Calculated properties

As vacancy close to the In0.5Ga0.5As(110)/Al2O3 interface, interface 1 (Al2O3 on the upper (110) face of In0.5Ga0.5As), 5.0 Å into In0.5Ga0.5As, bonded to 2 Ga + 2 In by HISS (remark: one site in one model; shallow levels aren't counted; includes a wider rearrangement of the stack) → stable charge state q at EF = EV (In0.5Ga0.5As) 1 e, lowest-energy charge state with the Fermi level at the In0.5Ga0.5As CBM -1 e